{"formula": "the gas-phase reaction Al(iBu)3 + NH3 → Al(iBu)2(NH2) + isobutane", "xc": "ωB97M(2)//PBE0-D3(BJ)", "remark": "not checked against measurements", "reaction enthalpy at 298 K [kJ/mol]": -103.0}
{"formula": "4H-SiC (P63mc) doped with arsenic to 1.0×10²¹ cm⁻³ (2.08% of the carbon sites)", "case": "periodic array of neutral dopants, site beside 4 Si (hexagonal), at the undoped r2SCAN lattice, site symmetry 3m, no spin-orbit coupling", "xc": "LAK on r2SCAN geometries", "remark": "the same calculation in HSE06 missed its lab check; another form is close in energy, and other methods may prefer it", "computed shift in bandgap energy from the undoped to the doped crystal (host-like band edges) [eV]": -0.148}
{"formula": "Σ5 (310)[001] symmetric tilt GB in CsCl-type NiAl with Ta on Al sites", "case": "1.29 solute atoms per nm²", "xc": "r2SCAN + Landauer transport", "remark": "this method missed its lab check on pure metals' clean boundaries; may not be converged", "excess specific resistance relative to the clean boundary [fΩ m²]": 0.236, "resistance–area product (RA) [fΩ m²]": 0.810, "mean probability of electron backscattering at the interface [%]": 44.8, "G/A (Landauer) [×10¹⁵ S/m²]": 0.5527}
{"formula": "a-InGaZnO (In:Ga:Zn = 1:3:6)", "case": "Zn atom (bonded to 4 O and 1 H; to 4 O without the defect; 1.75 Å from the defect) at an O vacancy holding one H (charge -1; as H on metal; the missing O was bonded to 1 Ga and 3 Zn; nearest metals Zn at 1.4 Å, Zn at 1.4 Å, Zn at 1.6 Å, Zn at 3.4 Å and Zn at 3.4 Å)", "xc": "HSE06 on r2SCAN geometries", "remark": "such values missed their lab check; a learned potential made the glass; metals trap two of the electrons, and in HSE06 such forms are almost never as stable as charge +1", "zinc-67 quadrupolar coupling C_Q [MHz]": 9.2}
{"formula": "isolated system of one neutral fluorine atom and one neutral iron atom", "case": "lowest electronic state found, the interaction energy over the bare nuclei's repulsion", "xc": "scalar-relativistic r2SCAN", "remark": "not checked against measurements", "V(r)/[Z₁Z₂e²/(4πε₀r)] at a separation of 1.5 Å": -0.00169}
{"formula": "Al-doped wurtzite Zn0.67Mg0.33O with Al on 8.33% of cation sites and charge-compensating vacancies on 4.17% of cation sites", "case": "stress-free, one quasi-random Zn26Mg16Al4O48 cell", "xc": "LDA", "remark": "the same calculation in r2SCAN+rVV10 missed its lab check", "high-frequency dielectric constant perpendicular to the c axis": 3.78, "ε_zz^∞ (z ∥ c)": 3.86}
{"formula": "Si(100)-(2×1), with one H on each dimer atom", "case": "band of the antisymmetric deformation of CH3 bonded to C (2 modes per cell) at the reacting site after the step Si-H* + Hf(NEtMe)4 → Si-NEtMe* + HfH(NEtMe)3, 1.2 nm² cell", "xc": "r2SCAN+rVV10", "remark": "the product may have lower forms", "harmonic wave number of the lowest-energy mode in the band [cm-1]": 1475, "harmonic vibrational frequency of the band's highest mode [cm-1]": 1494}
{"formula": "single Cr atom on freestanding h-BN monolayer with a 21.8° tilt grain boundary of pentagon-heptagon (5-7) pairs containing N-N bonds", "case": "where it lands from above", "xc": "r2SCAN+rVV10", "Bader effective charge of Cr, positive for electron loss [e]": 0.11, "m_Hirshfeld(Cr) [μB]": 5.62, "net spin moment [μB]": 6, "distance of closest approach between Cr and N atoms [Å]": 2.56, "distance of closest approach between Cr and B atoms [Å]": 2.90}
{"formula": "Sb adatom on a free-standing 1T-HfSe2 monolayer with a nearest-neighbour Se divacancy across the layer, one vacancy in the top and one in the bottom face", "case": "where it lands, in a periodic sheet of 46 atoms", "xc": "HSE06+rVV10 on r2SCAN+rVV10 geometries", "remark": "the spin state depends on the k-mesh", "HOMO level, with the atom-side vacuum level as zero [eV]": -5.11, "LUMO energy relative to the vacuum level on the atom's side [eV]": -4.79}
{"formula": "magnesium aluminium oxide spinel", "case": "N atom occupying an O lattice site, with the pure elements as reservoirs", "xc": "HSE06", "remark": "not checked against measurements", "ΔH_f (E_F = E_VBM + E_g/2) [eV]": 5.37, "equilibrium charge state for a mid-gap Fermi level [e]": -1, "charge-state +4 formation energy (E_F at the VB maximum) [eV]": 1.56, "charge-state +3 formation energy (E_F at the VB maximum) [eV]": 2.32, "charge-state +2 formation energy (E_F at the VB maximum) [eV]": 3.33, "charge-state +1 formation energy (E_F at the VB maximum) [eV]": 4.69}
{"formula": "elementary step cyclo[CH(SiCl)CHCHCHCH]* → cyclo[CH(Si)CHCHCHCH]* + Cl* over Si-terminated PtSi(011) (lattice parameters b < a < c)", "xc": "optB88-vdW//rev-vdW-DF2", "remark": "not checked against measurements", "reaction energy with each species adsorbed separately [eV]": -0.08}
{"formula": "gas-phase dissociative electron attachment e⁻ + SnEtCl3 → SnEtCl2 + Cl⁻", "xc": "PBE0-D3(BJ)//ωB97X-D3(BJ)", "remark": "not checked against measurements", "0 K thermochemical limit for the reaction [eV]": 0.16}
{"formula": "undercoordinated Si atom with a dangling bond and bonds to one Ge and two Si near the interface of nitrogen-incorporated SiO2 on Si0.75Ge0.25(110) constrained in plane to the Si lattice", "case": "0.6 Å into the Si0.75Ge0.25 from interface 1, total charge 0, reaction: Si• + H2 → Si-H + H", "xc": "LC-ωPBE", "remark": "one path at one site in one model; the released atom ends up bonded, not free; an end point may not be fully relaxed; the path dips below its end; the same calculation in HSE06 missed its lab check", "reaction energy [eV]": 0.41}
{"formula": "the fourth intermediate in the aqueous cleavage of the Si-N bond of Si(NH2)2F-NHSiH3 (a cluster model of silicon nitride) by water (helped by H3PO4)", "case": "3 further explicit waters, etchant at 1 mol/L, associative path; at this point: adduct", "xc": "ωB97M-V/SMD//B3LYP-D4", "Si(central)–N(leaving) Wiberg index": 0.62, "net atomic charge of the silicon centre from intrinsic atomic orbitals [e]": 1.79, "intrinsic atomic orbital (IAO) charge of the departing nitrogen [e]": -1.15}
{"formula": "W (110), bare", "case": "reaction MoCl5 → MoCl4* + Cl* at a full inhibitor layer of pentanenitrile (bound by BuCN → C5H8N* + ½ H2; 2.7 per nm²), less one molecule per cell,, 1.48 nm² cell", "xc": "rev-vdW-DF2//r2SCAN+rVV10", "remark": "not checked against measurements; other bonds change too", "reaction energy from the separated reactants to the adsorbed products [eV]": -5.75}
{"formula": "columbium (Nb)", "sg": "Im-3m", "case": "in tension along [100], other stresses relaxed", "xc": "r²SCAN", "d(Nb–Nb) (most elongated Nb–Nb bond, tensile strain ε = 0%) [Å]": 3.303, "d(Nb–Nb) (most elongated Nb–Nb bond, tensile strain ε = 1%) [Å]": 3.336, "d(Nb–Nb) (most elongated Nb–Nb bond, tensile strain ε = 2.5%) [Å]": 3.386, "d(Nb–Nb) (most elongated Nb–Nb bond, tensile strain ε = 5%) [Å]": 3.469}
{"formula": "wurtzite-structure AlN with 8.33% of its cation sites occupied by Sc", "case": "(0001) film at 0% biaxial strain, one quasi-random Al44Sc4N48 cell", "xc": "r2SCAN+rVV10", "cell volume normalised by the number of cation sites [Å3]": 21.31, "ratio of the c to the a lattice parameter": 1.587, "mean wurtzite internal parameter u": 0.3842, "mean in-plane stress (tensile positive) [GPa]": 0.0}
{"formula": "(010) surface of fluorinated β-Ga2O3, 11.6 F atoms/nm²", "case": "reaction GaCl2* + F* + HCl(g) → GaCl3* + HF(g) at a top Ga atom (originally bonded to 3 F and 2 O), 1.37 nm² cell", "xc": "ωB97M-V//r2SCAN+rVV10", "remark": "not checked against measurements; a state may be metastable; the surface is metastable, as it has a lower form", "reaction energy of the ligand's uptake [eV]": 0.56}
{"formula": "low quartz (silicon(IV) oxide)", "case": "P atom occupying a Si lattice site, net spin 0 μB at charge +1 and 1 μB at charge 0", "xc": "DD-r2SCAN + one-dimensional multiphonon theory with HSE06 coupling", "remark": "one charge is never the lowest (negative U); the carrier changes its orbital on the way; from an extrapolated curve; other routes probably dominate; such values missed their lab check badly, and real capture can be far faster", "direct multiphonon electron capture cross-section at room temperature, charge state +1 [cm²]": 1e-16}
{"formula": "Si4O5N2 with an amorphous structure", "case": "reaction Si-N + NH3 → Si-NH2 + H-N of one molecule with one Si-N bond, at one 1.81 Å bond picked for a low transition state, with the attacked Si bonded to 2 O and 2 N, and the leaving N to 3 Si at angles of 86° and 150° to the bond", "xc": "r2SCAN+rVV10", "remark": "a learned potential made the glass", "ZPE of the transition state minus that of the free gas and the empty glass [eV]": 0.10, "ΔZPE of reaction (vs. free molecule + bare glass) [eV]": 0.11}
{"formula": "glassy In2O3", "case": "O atom (bonded to 4 In at 2.08 to 2.29 Å), defect-free, quenched sample 4", "xc": "HSE06 on r2SCAN geometries", "remark": "such values missed their lab check; a learned potential made the glass", "electric quadrupole coupling constant C_Q of the O-17 nucleus [MHz]": -3.00}
{"formula": "chlorinated m-HfO2(-111) with 9.2 Cl/nm²", "case": "reaction Hf* + 4 Cl* + Hdmae(g) → Hf vacancy + HfCl3(dmae)(g) + HCl(g) (dmae = 2-dimethylaminoethoxide) at a top Hf atom (originally bonded to 4 O and 3 Cl), 1.31 nm² cell", "xc": "HSE06-D3(BJ)//r2SCAN+rVV10", "remark": "r2SCAN+rVV10 missed its lab check on which materials etch; includes the strain of a crowded layer; may include a rearrangement of the surface", "overall reaction energy per atom removed [eV]": 1.41}
{"formula": "gas-phase electron–BiH2 collision process yielding the BiH⁺ fragment ion, a neutral H atom and 2 free electrons", "xc": "r2SCAN-D4//ωB97X-D3(BJ)", "remark": "not checked against measurements", "0 K thermochemical limit for the reaction [eV]": 10.37}
{"formula": "vacancy-compensated Sc-doped ZrO2 (monoclinic, P21/c) with 6.25% Sc on cation sites and 1.56% vacancies on O sites", "case": "clamped to the polar phase's (001) plane at +3% biaxial strain, in its own lowest orientation, one quasi-random Zr30Sc2O63 cell", "xc": "LDA", "remark": "not checked against measurements", "relative energy with respect to the ferroelectric Pca2_1 film [meV per formula unit]": -105.6}
{"formula": "copper dialuminide (CuAl2)", "sg": "I4/mcm", "xc": "PBEsol on rescaled r2SCAN geometries", "remark": "not checked against measurements", "area-normalized bulk ballistic conductance G_bal/A along [001] at room temperature [×10¹⁵ S/m²]": 1.14}
{"formula": "CH3NCH2 on the Al/Co-terminated (110) surface of CoAl", "xc": "detailed balance with unit sticking on r2SCAN+rVV10//rev-vdW-DF2", "remark": "the same calculation in rev-vdW-DF2 missed its lab check on binding energies; the slab's lower magnetic state isn't used", "log10 of the thermal desorption rate constant k_des in s⁻¹ at 200 °C": -6.7, "log10 of the thermal desorption rate constant k_des in s⁻¹ at 300 °C": -2.4, "log10 of the thermal desorption rate constant k_des in s⁻¹ at 400 °C": 0.6}
{"formula": "Mo_3/α-MoO3(010) (clean surface)", "case": "unreacted with the surface", "xc": "r2SCAN+rVV10", "remark": "this method missed its lab check; an atom lies within the surface", "energy of the heaped or upright form less the flat-lying form [eV]": -0.32}
{"formula": "H2 on Mo(110) with 2.3 preadsorbed C6H6 per nm²", "case": "1.75 nm² cell", "xc": "optB88-vdW//rev-vdW-DF2", "remark": "the same calculation in rev-vdW-DF2 missed its lab check on clean surfaces; it may split as it lands; the clean surface's cell may differ in width", "change in adsorption energy relative to the clean surface (positive = weaker binding) [eV]": -0.02}
{"formula": "single Cu adatom on the Ru_0.75Bi_0.25 top layer of Ru(0001)", "xc": "transition-state theory on RPBE with PBEsol's prefactor", "remark": "not checked against measurements; the clean slab's structure differs between functionals; the added element's arrangement is assumed; the prefactor is assumed, and may be tenfold off", "Γ_ex per path for adatom exchange with a surface atom at 25 °C [s⁻¹]": 91, "Γ_ex per path for adatom exchange with a surface atom at 100 °C [s⁻¹]": 13000, "Γ_ex per path for adatom exchange with a surface atom at 250 °C [s⁻¹]": 3.6e+06, "Γ_ex per path for adatom exchange with a surface atom at 400 °C [s⁻¹]": 8.1e+07}
{"formula": "thermal ALD of Rh on Rh(111) from Rh(hfac)(CO)2, then CH3CH2OH", "case": "doses: 10 Pa for 2 s then 100 Pa for 10 s, with 5 s purges, hfac: hexafluoroacetylacetonate", "xc": "a mean-field microkinetic model on RPBE//rev-vdW-DF2 (worse than guessing on published processes)", "remark": "this model missed its lab check; the model has no sink for the precursor's carbon, so any that stays limits growth; no growth of Rh; that may be false, as this functional puts deposition too far uphill", "net Rh growth per cycle at 200 °C [atoms/nm²]": 0.00, "net Rh growth per cycle at 300 °C [atoms/nm²]": 0.00}
{"formula": "platinum dialuminide (PtAl2)", "sg": "Fm-3m", "case": "native Al interstitial", "xc": "PBEsol", "remark": "the same calculation in r2SCAN missed its lab check on diffusion in compounds", "diffusion energy barrier [eV]": 1.29, "activation enthalpy of diffusion, ΔH_f + ΔH_m, at stoichiometry and 300 °C [eV]": 1.65}
{"formula": "ligand redistribution NbBr5(g) + AlH(CH3)2(g) → NbHBr4(g) + Al(CH3)2Br(g)", "xc": "collision theory for hard spheres 5 Å across", "remark": "not checked against measurements; no saddle was found, and the real rate may be far lower", "upper-bound log₁₀[k_∞(100 °C)/(cm³ molec⁻¹ s⁻¹)]": -9.5, "upper-bound log₁₀[k_∞(200 °C)/(cm³ molec⁻¹ s⁻¹)]": -9.5, "upper-bound log₁₀[k_∞(300 °C)/(cm³ molec⁻¹ s⁻¹)]": -9.4, "upper-bound log₁₀[k_∞(400 °C)/(cm³ molec⁻¹ s⁻¹)]": -9.4}